TASK predicts that the oxygen vacancy (V_O) close to the interface of SnO(001) with amorphous Al₂O₃ (a-Al₂O₃ side, 0.8 Å from interface 2, site with 2 Al nearest neighbors) (remark: one site in one model; shallow levels aren't counted) has a stable charge state q for EF anywhere in the SnO band gap of 0.00 e.